Simulation summary

Chevrel-phase Mo₆BiSe₈, neutral vacancy on the Mo sublattice, 30-atom cell, from the pure elements | vdW-DF3-opt2 (remark: doubtful: it includes the strain energy of another functional's geometry) | E_form 2.1 eV
ZrSnPtS₆ (space group Cm), neutral vacancy on the Zr sublattice, 36-atom cell, from the pure elements | PET-OMat-S (machine-learned potential) (remark: doubtful: it includes the strain energy of another functional's geometry) | E_form 7.1 eV
BaSr2CaSe4 (space group P2/m), neutral Ca-on-Sr antisite (site 1 of 2), 32-atom cell, from the pure elements | HSE06 | E_form 0.3 eV
ordered Sc₀.₇₅In₀.₂₅N (space group Cmmm), neutral antisite In on the Sc sublattice (site 3 of 3), 32-atom cell, from the pure elements | LDA (remark: doubtful: it includes the strain energy of another functional's geometry) | E_form 4.7 eV
TlCuSe (space group P4/nmm), neutral Cu vacancy, 24-atom cell, from the pure elements | r²SCAN+rVV10 | E_form 0.1 eV
Y₂Au₄ZnGa₃ (space group P4̄m2), neutral vacancy on the Ga sublattice (5-fold site), 30-atom cell, from the pure elements | r²SCAN+rVV10+SOC (remark: doubtful: it includes the strain energy of another functional's geometry) | E_form 1.5 eV
WRuGe₂ (space group Fm3̄m), neutral vacancy on the Ru sublattice, 32-atom cell, from the pure elements | r2SCAN | E_form 1.2 eV
ordered Zr₀.₅Ti₀.₅As (space group R3m), neutral vacancy on the Ti sublattice, 28-atom cell, from the pure elements | SevenNet-0 (machine-learned potential) | E_form 1.7 eV
CuSbF₆ (space group Fm3̄m), neutral Cu self-interstitial, 32-atom cell, from the pure elements | r²SCAN-L (remark: doubtful: it includes the strain energy of another functional's geometry) | E_form 1.8 eV
SrIrIn₂Ga₂ (space group Pmma), neutral vacancy on the Ir sublattice, 24-atom cell, from the pure elements | SOGGA (remark: doubtful: it includes the strain energy of another functional's geometry) | E_form 1.9 eV
LaZr₂Ga₂ (space group I4/mmm), neutral La self-interstitial, 25-atom cell, from the pure elements | r²SCAN+SOC (remark: doubtful: it includes the strain energy of another functional's geometry) | E_form 2.9 eV
ordered In₀.₈Ga₀.₂Te₀.₆Se₀.₄ (space group C2/m), neutral antisite Ga on the Se sublattice, 30-atom cell, from the pure elements | MS-PBEl (remark: doubtful: it includes the strain energy of another functional's geometry) | E_form 0.5 eV